DFT results

amorphous SiO2 with 4.1 OH groups/nm², C atom (in C4H10O2Si; bonded to 3 H and C; one of 2 alike) of the adsorbed product of the step O-H* + O-Si(OEt)3* → (O)2Si(OEt)2* + EtOH (earlier: Si(OEt)4 binds at O-H and loses OEt as EtOH), adsorption density 0.69 nm⁻² / HSE06 ΔSCF on r2SCAN+rVV10 geometries (remark: its lab check passed, but had no case like this; one small patch, and a learned potential made the glass; the surface is metastable, as it has a lower form; the product may have lower forms) / BE(C 1s) relative to E_vac of the surface prior to adsorption (single-line experimental calibration): 290.58 eV
reaction Al(CH3CH(CH2)CH3)(CH3CH(CH3)O)* → Al(CH3CH(CH3)O)* + CH3CH(CH2)CH3* on Al-terminated γ-TiAl(110) / r2SCAN+rVV10//rev-vdW-DF2 (remark: this method puts whole depositions too far uphill; the slab's lower magnetic state isn't used) / reaction energy at infinite separation of the adsorbed species: 0.99 eV
clean (100) surface of TiN, reaction [C4H7O]* + MoOCl4 → Cl* + [C4H7O]MoOCl3* at a full inhibitor layer of butanal (bound by butanal → C4H7O* + ½ H2; 5.6 per nm²), A = 1.78 nm² per cell / optB88-vdW//r2SCAN+rVV10 (remark: not checked against measurements) / energy of the adsorbed products relative to the separated reactants: -0.83 eV
the reaction CH3NH* → CH3N* + H* on Co/Si-terminated CoSi2(110) / rev-vdW-DF2 (remark: this method missed its lab check) / activation energy from the adsorbed reactant: 1.08 eV
AlClF* dissociation to AlF* + Cl* on the RhAl(110) surface exposing both Al and Rh / optB88-vdW//rev-vdW-DF2 (remark: this method puts whole depositions too far uphill) / reaction energy at infinite separation of the adsorbed species: 0.12 eV
gaseous AlH(NEtMe)⁺, singlet, cation of: (ethylmethylamido)hydridoaluminium / ωB97X-D3(BJ) / net Hirshfeld charge on the Al atom: 0.79 e / Hirshfeld partial charge on the terminal hydrogen bound to the central aluminum: -0.07 e / q_Hirshfeld(NEtMe): 0.27 e
Zr-Pb-Sn compound Zr5Pb3Sn [P63/mcm, No. 193], structure optimized with r2SCAN / PBEsol + Boltzmann transport with a constant mean free path (remark: the same calculation in r2SCAN missed its lab check; so anisotropic that a polycrystal's value can lie far from the mean) / ordinary RH (B ∥ a, B → 0, 295 K): -0.153 ×10⁻¹⁰ m³/C / initial slope dρ_H/dB of the ordinary Hall resistivity at 295 K for B ∥ c (negative if electron-like): 9.11 ×10⁻¹⁰ m³/C / orientation-averaged normal Hall coefficient at 295 K (low field, negative for n-type conduction): 2.93 ×10⁻¹⁰ m³/C
As-doped 4H-SiC (P6₃mc, 3.0×10²¹ cm⁻³, 6.25% of Si sites substituted), neutral dopant in a periodic supercell, quasi-cubic site with 4 C neighbors, undoped r2SCAN lattice parameters, 3m site symmetry, without SOC / r²SCAN (remark: the same calculation in HSE06 missed its lab check; another form is close in energy, and other methods may prefer it) / computed energy gap change due to doping, between the band edges of host character: -0.059 eV